Simulation summary

We ran optB86b-vdW on a bilayer of GaSe-type GaInS2 (S-Ga-In-S from the bottom) on GaSe midway between AbbA BaaB and AbbA CbbC stacking (sites lettered from the bottom, anions in capitals, strained to a common lattice) (remark: not checked against measurements; sensitive to the choice of valence shells) and found that its energy relative to AbbA BaaB stacking is 13.56 meV per unit cell and its interlayer spacing between the facing atomic planes is 3.255 Å.

We ran ωB97X-D3(BJ) on Ta(NH2)2Cl3 + NH3 → Ta(NH2)3Cl2 + HCl (gas-phase protonolysis) and found that its Ta-Cl distance (reacting bond in the first reactant) is 2.33 Å, its Ta-Cl Mayer bond order (reacting bond in the first reactant) is 1.06, its Hirshfeld charge on the Ta in the first reactant is 0.67 e, its H-N distance (reacting bond in the second reactant) is 1.01 Å and its H-N Mayer bond order (reacting bond in the second reactant) is 1.00.

When the Y_{Al}-Y_{Al} complex in wurtzite AlN (P6_3mc, no. 186) (charge -1, spin 1/2, about Cs symmetry, nucleus: Al with 4 N at 1.86 to 1.94 Å, 3.08 Å from the atom with the most spin) is calculated with DD-PBE0 on HSE06 geometries (remark: the isotropic part lacks core polarization), the isotropic ²⁷Al hyperfine coupling a is 30.6 MHz and the axial ²⁷Al hyperfine coupling b (A∥ = a + 2b) is 8.86 MHz.

When a substrate-free Hf0.5Zr0.5O2 film 5 cation layers thick, cut parallel to the (101) plane of the tetragonal P42/nmc crystal (indexed with a = 3.6 Å, b = 3.6 Å, c = 5.2 Å, alternating Hf/Zr layers, coverage of 3 H2O per 45 Å² surface cell on each side) is calculated with r2SCAN+rVV10 (remark: not checked against measurements; the bare film is only metastable; it may have no barrier to the lower form; sensitive to the arrangement of H; only metastable), the change in ionisation energy from the bare film (from the bulk band edge, mean of both faces) is -1.16 eV.

We ran rev-vdW-DF2 on the reaction CH3CH2OH* + F* → CH3CH2O* + HF* on Ru(0001) precovered with 11.8 F per nm² (1.02 nm² cell) (remark: not checked against measurements; an adsorbed state may be short-lived) and found that its reaction energy (each species adsorbed separately) is -0.14 eV.

We ran rev-vdW-DF2 on adsorbed SiBr2 on the Si-terminated (10-12) surface of NbSi2 at a preadsorbed Si coverage of 15.6 atoms nm⁻² (1.53 nm² surface supercell) (remark: the surface itself rearranges; an adsorbed state may be short-lived; the layer has a lower arrangement that the search missed; the layer is metastable) and found that its net Bader charge on the adsorbate is -0.10 e, its work function change on adsorption is 0.13 eV and its highest harmonic wavenumber of the adsorbate is 440 cm-1.

We ran r2SCAN+rVV10 on rev-vdW-DF2 geometries on an ordered monolayer of the phosphonic acid C6H2F5O3P (R-PO(OH)2 → RPO3H* + ½ H2, R = pentafluorophenyl) on bare Al(111) (4.15 molecules per nm², 2 per cell) (remark: not checked against measurements) and found that its work function of the uncoated surface is 4.15 eV.

When a Ga atom (bonded to 5 O at 1.86 to 2.02 Å; 2.4 Å from the defect's centre; at the interface) at an O vacancy (charge +2; 0.8 Å into the β-Ga2O3 from the interface) in a stack of amorphous Al2O3 on (-201) β-Ga2O3 is calculated with HSE06 ΔSCF (remark: atoms' shifts narrowly missed their lab check; one small model of the interface; the glass has partly ordered; includes a wider rearrangement of the stack), the core-level Ga 2p binding-energy shift (relative to the mean line inside the β-Ga2O3 without the defect) is 1.13 eV.